At the r²SCAN level, the (110) surface of FePd<sub>2</sub>Cu (P4/mmm, #123) (7.7 Å thick) shows a density of states within about 0.2 eV of the Fermi energy of 0.636 states/eV per atom and a largest on-site spin moment of 3.431 μ_B.
According to HSE, Co substituting for Ru in Ta2RuNiSn2 (I-42d) (1 in 4) (remark: doubtful: it includes the strain energy of another functional's geometry) has a substitution energy of 1.20 eV.
At the MACE-MPA-0 (machine-learned potential) level, In<sub>2</sub>GaBNP<sub>3</sub> (P1, #1) shows an isotropic shear modulus μ (Hill approximation) of 25.80 GPa, a Young's modulus E in the Hill approximation of 68.76 GPa, a highest zone-center phonon frequency of the computed cell of 611.6 1/cm, an enthalpy of mixing ΔH<sub>mix</sub> from the Cm end members Ga<sub>3</sub>BNP<sub>3</sub> and In<sub>3</sub>BNP<sub>3</sub> of 11.57 meV/atom, a Voigt-Reuss-Hill Poisson ratio ν<sub>VRH</sub> of 0.333 and a longitudinal wave velocity of the polycrystalline aggregate of 4.615 km s⁻¹.
According to HSE, H2MnP2O7 (C2/c) has a calculated maximum gap around the Fermi energy of 5.546 eV, a calculated energy of the lowest unoccupied state relative to the highest occupied state of 5.546 eV and a largest on-site spin moment of 4.399 μ_B.
At the LAK level, Sn<sub>6</sub>B<sub>3</sub>O<sub>9</sub>Br<sub>2</sub>Cl (R3, #146) shows a calculated VBM–CBM gap of 2.99 eV.
At the HSEsol level, a neutral Te monovacancy (site 3 of 3) in ordered Mg<sub>0.25</sub>Cd<sub>0.75</sub>Se<sub>0.25</sub>Te<sub>0.75</sub> (R3m, #160) (32-atom supercell) shows a calculated maximum gap around the Fermi energy of 1.243 eV and a calculated energy of the lowest unoccupied state relative to the highest occupied state of 1.243 eV.
At the PET-OMat-S (machine-learned potential) level, LaPtSiGe (Amm2, #38) shows an isotropic shear modulus μ (Hill approximation) of 48.88 GPa, a Young's modulus E in the Hill approximation of 126.7 GPa, a highest zone-center phonon frequency of the computed cell of 339.1 1/cm, an enthalpy of mixing ΔH<sub>mix</sub> from the Cmcm end members LaPtSi<sub>2</sub> and LaPtGe<sub>2</sub> of 10.67 meV/atom, a Voigt-Reuss-Hill Poisson ratio ν<sub>VRH</sub> of 0.296 and a longitudinal wave velocity of the polycrystalline aggregate of 4.389 km s⁻¹.
At the GGA-PBEsol level, the (11-20) surface of ordered In<sub>0.8</sub>Ga<sub>0.2</sub>As (R3m, #160) (4.2 Å thick) shows a valence band maximum below the vacuum level of 5.15 eV.